Simulation summary

compound	symmetry	case	theory	result
orthorhombic MoBiO4(010)	Pnc2	5.4 Å slab	r2SCAN	mean distance to the nearest neighbour 1.903 Å; distance between the film's outermost nuclei 4.558 Å; shortest distance between two atoms 1.759 Å
TiNb2Ru3	P-3m1	(11-20) surface, 8.8 Å film	r2SCAN	mean distance to the nearest neighbour 2.608 Å; distance between the film's outermost nuclei 6.798 Å; shortest distance between two atoms 2.502 Å
MgPdAuZn	-	(110) film, about 13 Å thick, with Cu for the outermost Au	PBEsol	mean distance to the nearest neighbour 2.623 Å; height between the outermost atoms 11.34 Å; distance from a replaced site to the nearest atom of the rest of the film 2.541 Å
rhombohedral ordered GaP0.4Sb0.6(11-20)	R3m	6.2 Å slab	r2SCAN	mean distance to the nearest neighbour 2.468 Å; distance between the film's outermost nuclei 4.938 Å; shortest distance between two atoms 2.319 Å
monoclinic NbMoS3Se	Pm	2D form, 2-layer	r²SCAN+D3(BJ)	mean distance to the nearest neighbour 2.442 Å; height between the outermost atoms 9.360 Å; mean spacing of the layers 6.114 Å
trigonal W2MoSiC4(11-20)	P3m1	4.7 Å slab	r2SCAN	mean distance to the nearest neighbour 1.912 Å; distance between the film's outermost nuclei 3.626 Å; shortest distance between two atoms 1.791 Å
monoclinic Sc6As5Se(010)	C2/m	5.7 Å slab	r2SCAN	mean distance to the nearest neighbour 2.678 Å; distance between the film's outermost nuclei 4.075 Å; shortest distance between two atoms 2.614 Å
monoclinic SrZnSn2(010)	P2_1/m	13.5 Å slab	r2SCAN	mean distance to the nearest neighbour 2.857 Å; distance between the film's outermost nuclei 12.02 Å; shortest distance between two atoms 2.612 Å